Q: What does RPA@r2SCAN give for InTaO4 (indium tantalate) (space group P21212, No. 18)?
A: The relative energy E_rel (reference: P2/c ordering) is 78.80 meV atom⁻¹.